Simulation summary

Q: What does RPBE//r²SCAN+rVV10 give for the reaction Ti(HCOO)3* + HCOOH(g) → Ti(HCOO)4* + H* (on O) at a top Ti atom (originally bonded to 5 O) on bare r-TiO2(110) (r = rutile) (1.15 nm² slab cell) (remark: not checked against measurements; a state may be metastable; sensitive to the slab's thickness)?
A: The ligand uptake energy (negative = exothermic) is -0.09 eV.

Task: estimate the PBEsol (partly with r²SCAN force constants) + T-matrix and Boltzmann transport result for substitutional zinc on the germanium site (Zn_Ge) in zinc-blende Ge0.5Si0.5 (modeled as ordered, q = -2 defects at 1E20/cm³, no phonon scattering by electrons or holes) (remark: the same calculation in r2SCAN missed its lab check on dopants that give free carriers; the real, disordered material conducts heat much less well).
Answer: mean phonon-defect scattering rate τ⁻¹ at 0.5 THz from the force-constant perturbation V_K alone 0.0084 ns⁻¹, mean phonon-defect scattering rate τ⁻¹ at 1 THz from the force-constant perturbation V_K alone 0.14 ns⁻¹, mean phonon-defect scattering rate τ⁻¹ at 1.5 THz from the force-constant perturbation V_K alone 0.89 ns⁻¹, mean phonon-defect scattering rate τ⁻¹ at 2 THz from the force-constant perturbation V_K alone 11 ns⁻¹, mean phonon-defect scattering rate τ⁻¹ at 3 THz from the force-constant perturbation V_K alone 45 ns⁻¹ and mean phonon-defect scattering rate τ⁻¹ at 4 THz from the force-constant perturbation V_K alone 42 ns⁻¹

Q: What does ωB97M-V/SMD//B3LYP-D4 give for NH3-assisted hydrolysis of the Ga–N bond in the GaN cluster model Ga(OH)2(H2O)-NHGa(OH)2(H2O) in aqueous solution (1 M etchant, +3 explicit H2O, hydrolytic cleavage) (remark: this method missed its lab check; includes the metal's uptake of water; the metal may hold too few waters; forms with a further bridge, which can be much lower, were left out)?
A: The reactant-complex free energy at 25 °C, referenced to the free reactants is -26.0 kJ mol⁻¹, the G(TS) − ΣG(isolated reactants) for Ga–N bond cleavage at 25 °C is 39.1 kJ mol⁻¹ and the product-complex free energy at 25 °C, referenced to the free reactants is -34.4 kJ mol⁻¹.

Task: estimate the r²SCAN+rVV10 result for the reaction Si-O + H2S → Si-SH + H-O of one molecule with one Si-O bond in SiO2 glass (in the product structure for one 1.64 Å bond of the attacked SiO4 unit, selected for low transition-state energy, the leaving O bridging 2 Si at an angle of 128°) (remark: a learned potential made the glass).
Answer: d(Si–O) between the attacked and leaving atoms 2.94 Å, r(Si_attacked–S_molecule) 2.13 Å, distance of the transferred hydrogen atom from the molecule's sulfur atom 2.79 Å and interatomic distance between the departing O and the migrating H 0.96 Å